DFT results

compound, system, functional, remark, energy of the segregated solute minus that at its most stable site in bulk Ir [eV]
Mo migration along the fcc Ir Σ11 (113)[1-10] symmetric tilt GB, -, DFT (r2SCAN), this method missed its lab check, -0.04
diffusion of H along the coincidence interface between Ir(111) and N-terminated TiN(111), "16:13 coincidence cell, rotation angle 13.9°, TiN strained by 0.8% and 0.8%", RPBE, the same calculation in r2SCAN missed its lab check; an idealized interface, -1.01